formula; system; functional; remark; base-10 logarithm of the rate constant in s⁻¹ at 200 °C; base-10 logarithm of the rate constant in s⁻¹ at 300 °C; base-10 logarithm of the rate constant in s⁻¹ at 400 °C
inward diffusion of N at the Al-terminated NiAl(100) surface; 1.5 N atoms/nm², from its most stable site on the surface to that up to 2.15 Å deep; r2SCAN+rVV10 + harmonic transition-state theory on rescaled rev-vdW-DF2 geometries and vibrations; not checked against measurements; -15.2; -10.3; -6.9